We ran HSE06 on RuMnBa2O6 (space group I4/mmm) and found that its theoretical minimum vertical gap between the valence and conduction bands is 1.50 eV.
We ran r²SCAN shifted to the HSE06 gap on TaPuO4 (space group P2/c) and found that its direct absorption onset at α = 1 μm⁻¹ is 3.16 eV, its theoretical onset energy in excess of the band gap Eg is 0.06 eV, its direct absorption onset at α = 10 μm⁻¹ is 3.96 eV, its optical absorption coefficient for vertical transitions at a wavelength of 589 nm is 0.00 per μm and its ideal PCE at 0.5 μm absorber thickness (direct transitions only) is 2.8 %.
When BiSbSe3 (space group Pnma) is calculated with r²SCAN+rVV10, the second-order elastic constant C11 is 44.3 GPa, the second-order elastic constant C12 is 25.4 GPa, the second-order elastic constant C13 is 25.1 GPa, the second-order elastic constant C22 is 76.6 GPa, the second-order elastic constant C23 is 18.2 GPa and the second-order elastic constant C33 is 29.5 GPa.
When VTaLi2S4 (space group P-6m2) is calculated with r2SCAN, the size of the spin moment per vanadium atom with spin-orbit interaction included is 1.28 μB.
We ran r²SCAN+rVV10 on ThNa4S4 (space group C2/m) and found that its cell volume per atom is 26 A^3/atom.
When Zn4Cu7Ni (space group P-1) is calculated with r2SCAN, the Vzz(Ni) is 1.54 ×10²¹ V/m², the EFG asymmetry (Ni) is 0.65, the absolute value of eQV_zz/h at the nickel nucleus is 6.03 MHz and the highest-frequency Ni NQR line is 3.22 MHz.
We ran r2SCAN on PdCoNi2Te6 (space group R3) and found that its theoretical energy gap including spin-orbit interaction is 0.00 eV.
When GaPd4Y2Si3 (space group P-4m2) is calculated with r2SCAN, the second-order elastic constant C11 is 200 GPa, the second-order elastic constant C12 is 86.2 GPa, the second-order elastic constant C13 is 120 GPa, the second-order elastic constant C33 is 194 GPa, the second-order elastic constant C44 is 56.7 GPa and the second-order elastic constant C66 is 37.7 GPa.
We ran r²SCAN+rVV10 on Nb5S2 (space group I4/mmm) and found that its Nb 4d orbital occupancy per atom is 4.2, its normalized first moment of the occupied Nb 4d projected density of states about EF is -2.19 eV, its S 3p orbital occupancy per atom is 4.4 and its normalized first moment of the occupied S 3p projected density of states about EF is -5.44 eV.
When Y3La3CaSe8 (space group R-3m) is calculated with r²SCAN+rVV10, the absolute value of eQV_zz/h at the lanthanum nucleus is 8.45 MHz, the highest-frequency La NQR line is 1.70 MHz, the Vzz(Y) is 0.86 ×10²¹ V/m² and the EFG asymmetry (Y) is 0.40.
We ran r2SCAN on Pd6Ba2As3 (space group P-62m) and found that its E_f is -0.7 eV/atom.
We ran r2SCAN on Zn6SrSi2 (space group P4/mmm) and found that its Fermi-level density of states is 0.20 per eV per atom.
We ran r²SCAN+U on Li4FeAlO6 (space group C2) and found that its average Bader volume of Li is 2.8 Å^3, its average Bader volume of Fe is 6.2 Å^3, its average Bader volume of Al is 3.1 Å^3 and its average Bader volume of O is 12.8 Å^3.
We ran r2SCAN on VU2Na3Se6 (space group C2/m) and found that its mh* along a is 1.4 m_e, its mh* along b is 13 m_e and its hole effective mass perpendicular to the ab plane is 33 m_e.
When ZnAg4Mg3 (space group I4/mmm) is calculated with r2SCAN, the mean atoms-in-molecules (AIM) charge on Mg is 1.56 e, the mean atoms-in-molecules (AIM) charge on Ag is -1.20 e and the mean atoms-in-molecules (AIM) charge on Zn is 0.10 e.
We ran r²SCAN+rVV10 on BiMgCsPo3 (space group P21/m) and found that its Cs 5p orbital occupancy per atom is 6.0, its DOS-weighted average of E − E_VBM over occupied Cs 5p states is -8.64 eV, its Bi 6s orbital occupancy per atom is 2.0, its DOS-weighted average of E − E_VBM over occupied Bi 6s states is -10.25 eV, its Bi 6p orbital occupancy per atom is 2.6 and its DOS-weighted average of E − E_VBM over occupied Bi 6p states is -2.72 eV.
We ran r²SCAN shifted to the HSE06 gap on Ta2CaK2O7 (space group I4/mmm) and found that its refractive index extrapolated to infinite wavelength is 1.93, its optical permittivity ε_opt is 3.72, its index of refraction at 589 nm is 1.97, its long-wavelength birefringence is 0.056, its birefringence (λ = 589 nm) is 0.057 and its constringence is 33.
We ran r²SCAN+rVV10 on Rb5Cs3H8 (space group R-3m) and found that its distance to the convex hull is 8 meV atom⁻¹, its cohesive energy is 1.85 eV/atom and its D_calc is 3.08 g cm⁻³.
When Hf4NS5 (space group C2/m) is calculated with r2SCAN, the width of the energy range where the principal components of Re ε differ in sign is 0.78 eV and the average imaginary part of the interband relative permittivity (800–2500 nm) is 3.0.
When Bi2InK3 (space group Ibam) is calculated with r²SCAN+rVV10, the mean atoms-in-molecules (AIM) charge on K is 0.74 e, the mean atoms-in-molecules (AIM) charge on In is 0.27 e and the mean atoms-in-molecules (AIM) charge on Bi is -1.25 e.
We ran r²SCAN+rVV10 on CdMg3I8 (space group R-3m) and found that its Vzz(Mg) is -0.05 ×10²¹ V/m², its EFG asymmetry (Mg) is 0.83, its absolute value of eQV_zz/h at the magnesium nucleus is 0.242 MHz, its highest-frequency Mg NQR line is 0.066 MHz, its Vzz(Cd) is 0.102 ×10²¹ V/m² and its EFG asymmetry (Cd) is 0.00.
We ran r2SCAN on Ir2NiSe4 (space group Fd-3m) and found that its absorption cross section per unit volume of a small sphere in water from 400 to 700 nm is 14 μm²/μm³ and its absorption cross section per unit volume of a small sphere in water from 700 to 1350 nm is 8.5 μm²/μm³.
We ran r2SCAN on CdAg2SiSe2S2 (space group C2) and found that its bulk elastic modulus is 56 GPa.
We ran r²SCAN shifted to the HSE06 gap on MoSr3O6 (space group C2/m) and found that its nb(589 nm) is 2.14, its n(589 nm) at 25° from c is 2.15 and its refractive index at 589 nm in a direction 58° from the a axis is 2.19.